Computed values

We ran hybrid DFT (HSE06) on an O–S defect pair (O_P–S_P) in zinc-blende GaP (F4̄3m) (charge +1, spin 1/2, about Cs symmetry, nucleus: P with 4 Ga at 2.36 Å, 5.98 Å from the atom with the most spin, mean of 2 alike) (remark: this charge is never the stable one; the isotropic part lacks core polarization) and found that its ³¹P A-tensor principal component of least magnitude is 37.2 MHz, its ³¹P principal hyperfine coupling constant (intermediate in magnitude) is 38.2 MHz and its largest-magnitude eigenvalue of A(³¹P) is 54.0 MHz.